A freestanding sheet of chromium oxybromide was studied in HSEsol, where its maximum site-projected spin moment equals 2.949 μ_B.
TlI (space group Fm-3m) (+1% biaxial strain in the (001) plane) was studied in DFT (PBE), where its minimum optical phonon frequency ω_min at the Γ point (imaginary modes negative) equals 35.96 cm-1 and its mean electronic dielectric constant ε∞ equals 5.394. Experimentally, unstrained TlI (Cmcm) has an electronic permittivity of 7.7 (square of refractive index, labelled sodium D line).
Within CHGNet 0.3.0 (machine-learned potential), HfWO5 (space group I4mm) is found to have a minimum optical phonon frequency ω_min at the Γ point (imaginary modes negative) of -149.6 cm-1.
ordered Hf₀.₅Zr₀.₅O₂ (space group P-4m2, no. 115) was studied in GW (G0W0 from PBE), where its theoretical Eg equals 5.93 eV.
Within DFT (PBE), CdZnS2 (space group R3m) is found to have a theoretical Eg of 1.26 eV.
Sr2TiSnO6 (space group P4/mmm) (+6.75% shear strain between [110] and [001]) was studied in rigid-ion Morse (force field), where its energy relative to the unstrained structure equals 19.00 meV per atom and its shear stress equals 7.110 GPa.
Within r2SCAN meta-GGA, Ba2SrHfTi2O9 (space group Cmmm) (+2% biaxial strain in the (001) plane) (remark: doubtful) is found to have an energy relative to the unstrained structure of 10.91 meV per atom.
Ag1 Cl2 Li1 (space group R-3m, no. 166) (uniaxial strain ε = +1.6% along [1-100]) was studied in HSE06@PBE, where its theoretical Eg equals 4.14 eV.
Within DFT (PBEsol), ordered Cd₀.₅Hg₀.₅S (space group P-4m2, no. 115) is found to have an elastic constant C33 of 72.02 GPa, an elastic constant C44 of 24.83 GPa, a polycrystalline Poisson's ratio ν (Hill average) of 0.375, a vL (polycrystal) of 3.652 km/s, a polycrystalline transverse sound velocity of 1.633 km/s and a Debye temperature from elastic constants of 187.2 K.
Within r2SCAN meta-GGA, ThCr2Si2-type BaCo₂As₂ is found to have a total magnetic moment per atom of 0.25 Bohr magnetons per atom.
As1 In3 N1 P1 (space group P3m1, no. 156) (+1.5% (0001) biaxial strain) was studied in PET-OMAD-S (machine-learned potential), where its mean atomic volume equals 23.2 Å^3/atom.
Sr2ZnWO6 (space group P21/c) (+1.5% uniaxial strain along [010]) was studied in DFT (PBEsol), where its energy relative to the unstrained structure equals 1.188 meV per atom and its uniaxial stress σ (positive in tension) equals 2.155 GPa.